Simulation summary

aqueous species VO(C2H3O2)(H2O)4⁺, distorted octahedral, doublet, ligand bound by 1 carboxyl O; ligand, in any protonation state: acetate by B3LYP-D4/C-PCM with no outer waters -> largest harmonic vibrational wave number ν̃ 3829 cm⁻¹
aqueous [Ge(C2H4O2)(OH)3]⁻, trigonal bipyramidal, singlet, ligand bound by 2 alcohol O; ligand, in any protonation state: ethylene glycol by B3LYP-D4/C-PCM with no outer waters -> largest harmonic vibrational wave number ν̃ 3808 cm⁻¹
aqueous species Mn(C2H7NO)(OH)(H2O)3⁺, octahedral, sextet, ligand bound by 1 alcohol OH and 1 amine N, protonated at coordinated alcohol O; ligand, in any protonation state: ethanolamine by B3LYP-D4/C-PCM with no outer waters -> largest harmonic vibrational wave number ν̃ 3835 cm⁻¹
aqueous [Co(NO3)(OH)(H2O)4]⁺, octahedral, singlet, ligand bound by 1 O; ligand, in any protonation state: nitrate by B3LYP-D4/C-PCM with no outer waters (remark: a closed shell was kept, though an open one is lower) -> largest harmonic vibrational wave number ν̃ 3776 cm⁻¹
aqueous [Bi(C2H4NO2)(OH)(H2O)3]⁺, pentagonal pyramidal, singlet, ligand bound by 1 amine N and 1 carboxyl O; ligand, in any protonation state: glycinate by B3LYP-D4/C-PCM with no outer waters -> largest harmonic vibrational wave number ν̃ 3832 cm⁻¹
[Ba(C10H12N2O8)(H2O)2]²⁻(aq), roughly dodecahedral, singlet, ligand bound by 2 amine N and 4 carboxyl O; ligand, in any protonation state: ethylenediaminetetraacetate by B3LYP-D4/C-PCM with no outer waters -> largest harmonic vibrational wave number ν̃ 3846 cm⁻¹
aqueous [Mn(C6H6O7)(H2O)3], octahedral, sextet, ligand bound by 1 alcohol OH and 2 carboxyl O, protonated at carboxyl O and coordinated alcohol O; ligand, in any protonation state: citrate by B3LYP-D4/C-PCM with no outer waters -> largest harmonic vibrational wave number ν̃ 3830 cm⁻¹
aqueous [WCl2(OH)2(H2O)2], octahedral, triplet by B3LYP-D4/C-PCM with no outer waters -> largest harmonic vibrational wave number ν̃ 3788 cm⁻¹
[Ag(C2H2N3)2]− in water, linear, singlet, ligand bound by 2 ring N; ligand, in any protonation state: 1,2,4-triazole by B3LYP-D4/C-PCM with no outer waters -> largest harmonic vibrational wave number ν̃ 3243 cm⁻¹
[Zn(NO3)3(H2O)3]− in water, octahedral, singlet, ligand bound by 3 O; ligand, in any protonation state: nitrate by B3LYP-D4/C-PCM with no outer waters -> largest harmonic vibrational wave number ν̃ 3794 cm⁻¹
uncharged aqueous species [Ti(C6H13NO3)(OH)2], distorted octahedral, singlet, ligand bound by 2 alcohol O, 1 alcohol OH and 1 amine N, protonated at coordinated alcohol O; ligand, in any protonation state: triethanolamine by B3LYP-D4/C-PCM with no outer waters -> largest harmonic vibrational wave number ν̃ 3806 cm⁻¹
uncharged aqueous species [La(C2O4)(OH)(H2O)5], distorted dodecahedral, singlet, ligand bound by 2 carboxyl O; ligand, in any protonation state: oxalate by B3LYP-D4/C-PCM with no outer waters -> largest harmonic vibrational wave number ν̃ 3844 cm⁻¹
[TeO(C6H5O7)(OH)3]²⁻(aq), octahedral, singlet, ligand bound by 1 alcohol O and 1 carboxyl O, protonated at carboxyl O; ligand, in any protonation state: citrate by B3LYP-D4/C-PCM with no outer waters -> largest harmonic vibrational wave number ν̃ 3731 cm⁻¹
aqueous-phase [Pd(C3H4N2)2(H2O)2]2+, square planar, singlet, ligand bound by 2 ring N, protonated at ring N ×2; ligand, in any protonation state: pyrazole by B3LYP-D4/C-PCM with no outer waters -> largest harmonic vibrational wave number ν̃ 3787 cm⁻¹
[WO(C2HO4)(C2O4)2(H2O)]− in water, pentagonal bipyramidal, singlet, ligand bound by 5 carboxyl O, protonated at carboxyl O; ligand, in any protonation state: oxalate by B3LYP-D4/C-PCM with no outer waters -> largest harmonic vibrational wave number ν̃ 3752 cm⁻¹
aqueous [Ni(C10H13N2O8)]⁻, distorted octahedral, triplet, ligand bound by 2 amine N and 4 carboxyl O, protonated at carboxyl O; ligand, in any protonation state: ethylenediaminetetraacetate by B3LYP-D4/C-PCM with no outer waters -> largest harmonic vibrational wave number ν̃ 3678 cm⁻¹
aqueous-phase [Mn(HNO3)(OH)(H2O)4]2+, octahedral, quintet, ligand bound by 1 O, protonated at O; ligand, in any protonation state: nitrate by B3LYP-D4/C-PCM with no outer waters -> largest harmonic vibrational wave number ν̃ 3809 cm⁻¹